Calculated properties

PBE0-D3(BJ) on r2SCAN+rVV10 geometries gives the reaction Si-C + H2S → Si-SH + H-C of one molecule with one Si-C bond in amorphous Si40O40N18C10H14 cell representing SiOCN with 11 at.% H (typical Si–C bond (1.88 Å), Si coordinated by 2 O + 1 N + 1 C, leaving C coordinated by 4 Si, angles to the bond 105°, 111° and 122°) (remark: barely checked against measurements; the glass is a bond-switching model; probably about 0.2 eV too low, to judge by coupled cluster on molecules) a TS energy (relative to the isolated molecule and bare glass) of 2.29 eV and an activation energy E_a from the lowest-energy pre-reaction state at the bond of 2.75 eV.
PBEsol on rescaled r2SCAN geometries predicts that a freestanding [110]-oriented nanowire, 0.64 nm in diameter, of cubic intermetallic ScAl in Pm-3m (8 atoms per unit cell, composition Al4Sc4, T = 300 K, transport along the wire axis) (remark: not checked against measurements) has a ballistic conductance for a Fermi level shift of -0.2 eV of 4.53 G₀, a ballistic conductance for a Fermi level shift of -0.1 eV of 4.68 G₀, a ballistic conductance for a Fermi level shift of +0.1 eV of 4.02 G₀ and a ballistic conductance for a Fermi level shift of +0.2 eV of 3.08 G₀.
rev-vdW-DF2 gives the band of the antisymmetric C-H stretch of CH3 bonded to N (the higher in wavenumber of 2 such; 3 modes per cell) at the reacting site after the step O-SiMe3* + ZrCp(NMe2)3 → O-Zr(C5H5)(NMe2)2* + SiMe3(NMe2) (earlier: SiMe3(NMe2) binds at O-H and loses NMe2 as HNMe2) on α-cristobalite SiO2(101) with 4.9 single silanols per nm² (1.6 nm² cell) (remark: the product may have lower forms) an average length of the bonds undergoing the stretching vibration of 1.101 Å.
rev-vdW-DF2 gives the reaction Cu(dmap)* → Cu(CH3N(CH3)CH2C(CH3)O)* + H* on Al/Cu-terminated η2-CuAl(001) (axes b < c < a) (dmap: 1-dimethylamino-2-propoxide) (remark: this method missed its lab check; the barrier may be too low, as DFT didn't follow the whole path) a transition-state energy relative to the adsorbed reactant of 1.41 eV.
DD-PBE0 + transition-state theory with r2SCAN prefactors gives F interstitial in amorphous In-Ga-Zn-O (In:Ga:Zn = 1:4:1) (site mean) (remark: a learned potential made the glass; not checked against measurements; a lower hop is often missed; one hop doesn't show how mobile it is) a decimal logarithm of the per-second rate for F hopping to another site over the lowest barrier, charge -1, at 100 °C of -2.2, a decimal logarithm of the per-second rate for F hopping to another site over the lowest barrier, charge -1, at 250 °C of 2.1 and a decimal logarithm of the per-second rate for F hopping to another site over the lowest barrier, charge -1, at 400 °C of 4.6.
DFT (r2SCAN) gives substitutional silicon on the hafnium site (Si_Hf) in orthorhombic hafnium oxide (HfO2) in Pca21 (net spin moment: 0 μB for charge 0, 1 μB for charge -1, metastable defect configuration for charge 0) (remark: this method missed its lab check) a (0/-1) level relative to the valence band maximum of 4.09 eV and a (0/-1) level's depth below the conduction band minimum of 0.85 eV.
r2SCAN+rVV10 gives the etch step (*C)2CF2 + H(g) → (*C)CHF2 + *C• (H• breaking the C-C back bond; once the site has reacted with 1 F2) on diamond(100)-(2×1):F, one F on each dimer atom (A = 1.01 nm² per surface cell) a d(C–H) of the new bond in the product of 1.07 Å.
optB88-vdW//rev-vdW-DF2 gives the reaction Ir(MeCp)(cod)(g) + 9/2 CH3OH(g) → Ir(s) + 7 C2H4(g) + 9/2 HCHO(g) (cod: 1,5-cyclooctadiene) (remark: this method missed its lab check, putting depositions too far uphill) an electronic energy of reaction of 6.44 eV, a ΔG at 200 °C with each gas at 1 bar of 0.69 eV, a ΔG at 300 °C with each gas at 1 bar of -0.33 eV and a ΔG at 400 °C with each gas at 1 bar of -1.34 eV.